Simulation summary

- H2_ad on the IrAl(110) facet terminated by both Al and Ir and already bearing Cl adatoms at an areal density of 7.8 nm⁻², 1.02 nm² cell: rev-vdW-DF2 net Bader charge on the adsorbate 0.00 e, work function change on adsorption 0.00 eV, highest harmonic wavenumber of the adsorbate 4282 cm-1
- In-Ga-Zn oxide (amorphous, 2:1:3 metal atomic ratio), O atom (bonded to 1 In and 3 Zn; 3.31 Å from the defect) at interstitial H (charge +1; as a hydroxyl; nearest metals Ga at 2.4 Å, In at 2.5 Å, Zn at 2.6 Å, Zn at 2.7 Å and In at 3.2 Å): LAK on r2SCAN geometries (remark: such values missed their lab check; a learned potential made the glass; includes a lasting rearrangement of the glass) quadrupole coupling C_Q of ¹⁷O -1.85 MHz
- ScF3(100) at its fivefold site, reaction Sc(acnac)* + F* + Hacnac(g) → Sc(acnac)2* + HF(g) (acnac = 4-iminopent-2-en-2-olate) at a top Sc atom (originally bonded to 5 F), 1.62 nm² cell: r2SCAN+rVV10 (remark: not checked against measurements; a state may be metastable; includes a rearrangement of the surface) reaction energy of the ligand's uptake 0.72 eV
- a-CaMgSi2O6, reaction Ca-O + NH3 → Ca-NH2 + H-O of one molecule with one Ca-O bond, at one 2.44 Å bond picked as typical, with the attacked Ca bonded to 5 O, and the leaving O to 1 Si, 1 Mg and 2 Ca at angles of 90°, 95° and 123° to the bond: PBE0-D3(BJ) on r2SCAN+rVV10 geometries (remark: not checked against measurements; a learned potential made the glass; the search is unsure in glasses with a metal) energy of the molecule beside the bond before it reacts (relative to the free gas and the empty glass) 0.28 eV
- a single N adatom on bare GaAs(110): DFT (PBEsol) (remark: the same calculation in r2SCAN+rVV10 missed its lab check on barriers; the adatom is metastable, as it's lower once it enters or rearranges the surface; it may sink or react before it hops) hopping diffusion barrier in the easiest direction 0.960 eV, hopping diffusion barrier in the second easiest direction 1.868 eV
- hexagonal GeO2, S_O center, net spin 0 μB at charge +2 and 1 μB at charge +1, in a metastable form at charge +2: HISS (remark: the same atoms are lower as another defect; this method missed its lab check) transition level above valence band (+2/+1) 1.63 eV, transition level below conduction band (+2/+1) 5.29 eV
- 4H-SiC, B_C-Sc_Si complex, 4H polytype, charge 0, on the C site with 4 Si at 1.88 to 1.90 Å and the Si site with 4 C at 1.88 to 1.89 Å, atom: Sc with 3 C at 2.12 to 2.17 Å and 1 B at 2.22 Å, part of the defect: r2SCAN ΔSCF (remark: such values missed their lab check, which had only other elements) core-level Sc 2p binding-energy shift (relative to Sc on Si's site at charge -1) 1.16 eV, initial-state part of the Sc 2p shift (relative to Sc on Si's site at charge -1) 1.36 eV, final-state (screening) part of the Sc 2p shift (relative to Sc on Si's site at charge -1) -0.20 eV
- zircon-type HfSiO4, N_O-Si_Hf complex, charge +1, atom: Si with 5 O at 1.82 to 1.93 Å, 1 N at 1.86 Å and 1 Si at 2.63 Å, part of the defect: DFT (r2SCAN) Bader charge of Si (ground state) 3.19 e, change in the Bader charge of Si (from the perfect crystal) 0.00 e